Calculations on NiO₂ in Fd3̄m with r²SCAN0 yield a theoretical band gap of 3.60 eV.

Calculations on Al in Cmcm with DFT (LDA) yield a theoretical band gap of 0.00 eV. In the lab, Al (Fm-3m) shows a band gap of 0 eV (a metal, no gap).

Calculations on HgI in F4̄3m with DFT (LDA) yield a density of states within about 0.2 eV of the Fermi level of 0.801 states/eV per atom and a mean Fermi velocity of 3.709 10⁵ m/s.

Calculations on Mg5ZnO6 in Cmmm with DFT-PBEsol yield a longest distance from Mg to its first shell of neighbours of 2.121 Å.